Simulation summary

rev-vdW-DF2 predicts that the reaction Ru(C2H5)Cp(CO)2* + O* → Ru(CH3CH)Cp(CO)2* + OH* on Ru(0001) precovered with 5.0 O per nm² (1.59 nm² cell) has a C-H distance in the transition state (breaking bond) of 1.47 Å, a H-O distance in the transition state (forming bond) of 1.34 Å, a magnitude of the transition state's imaginary frequency (rigid slab) of 1437 cm-1, a net Bader charge on the adsorbate in the transition state of -1.33 e and a zero-point correction to the forward barrier of -0.20 eV.
rev-vdW-DF2 gives the reaction CH2CHCHCO* → CHCHCHCO* + H* on Rh(111) a C-H distance in the transition state (breaking bond) of 1.61 Å, a magnitude of the transition state's imaginary frequency (rigid slab) of 777 cm-1, a net Bader charge on the adsorbate in the transition state of -0.59 e and a zero-point correction to the forward barrier of -0.18 eV.
rev-vdW-DF2 predicts that H loss from cyclo[CH₂CH₂CH₂CHCH]* to the surface, giving cyclo[CH₂CH₂CHCHCH]* + H*, on Mo(111) has a C-H distance in the transition state (breaking bond) of 1.53 Å, a magnitude of the transition state's imaginary frequency (rigid slab) of 892 cm-1, a net Bader charge on the adsorbate in the transition state of -0.92 e and a zero-point correction to the forward barrier of -0.15 eV.
rev-vdW-DF2 gives the reaction CH3N(CH)CH3* → CH3N(CH)CH2* + H* on Ir(111) a C-H distance in the transition state (breaking bond) of 1.42 Å, a magnitude of the transition state's imaginary frequency (rigid slab) of 781 cm-1, a net Bader charge on the adsorbate in the transition state of -0.10 e and a zero-point correction to the forward barrier of -0.15 eV.